Compound	System	Functional	Remark	d(O_ads–Al_surf), shortest [Å]	Vertical position of the precursor's Mo atom relative to the topmost non-hydrogen atom of the unperturbed layer, positive above [Å]	q$_{Bader}$ of the adsorbed molecule [e]
OH-terminated amorphous Al$_{2}$O$_{3}$ (7.2 OH nm⁻²)	bis(acetylacetonato)dioxomolybdenum adsorbed on a full inhibitor layer of (dimethylamino)trimethylsilane (bound by SiMe3(NMe2) + H* → SiC3H9* + C2H7N; 2.7 per nm²), less one molecule per cell,, slab cell with a surface area of 1.11 nm²	r2SCAN+rVV10	crowded by its periodic images; one patch of a glass that a learned potential made; the slab has a lower form	1.96	-1.6	-0.04